Calculated properties

formula  case  method  remark  result
nitrided SiO2 on the (0001) and (000-1) faces of 4H-SiC  O atom (bonded to 2 Si at 1.64 to 1.67 Å with an angle of 122°; 4.5 Å from the defect's centre; 0.9 Å into the amorphous SiO2 from the interface at the Si face (0001) of 4H-SiC) at an O vacancy (charge 0; 3.0 Å into the amorphous SiO2 from the interface at the Si face (0001) of 4H-SiC) in a stack  r2SCAN ΔSCF on HSE06 geometries  atoms' shifts narrowly missed their lab check; one small model of the interface  change in the same atom's O 1s binding energy on introducing the defect -0.02 eV
bare W(110) slab  reaction HfCp(OMe)3 → C8H13HfO3* + H* (by C-H scission; HfCp(OMe)3 = (cyclopentadienyl)trimethoxohafnium) at a full inhibitor layer of acetylacetone (enol) (bound by Hacac → C5H7O2* + ½ H2; 2.7 per nm²), cell footprint 1.48 nm²  r2SCAN+rVV10  -  q_Bader of the reacting C atom at the transition state 0.40 e; q_Bader of the reacting H atom at the transition state -0.16 e
the gas-phase dissociative ionization e⁻ + WF4 → WF3⁺ + F + 2 e⁻  -  PBE0-D3(BJ)//ωB97X-D3(BJ)  not checked against measurements; a ground state's spin is unsure  Eth (thermochemical, 0 K) 13.72 eV
CO on Si(110) terminated by one H atom per surface Si atom  molecular adsorption, coverage 0.80 nm⁻²  ωB97M-V//r2SCAN+rVV10  not checked against measurements  E_slab+ads − E_slab − E_ads,free -0.11 eV